Simulation summary

Within r2SCAN+rVV10, a 2D sheet of As2Bi3Ge3SbSe12 (remark: doubtful: it includes the strain energy of another functional's geometry) is found to have an alloy formation energy referenced to the corresponding GeBiSbSe4 and GeBiAsSe4 sheets of -5.219 meV per atom.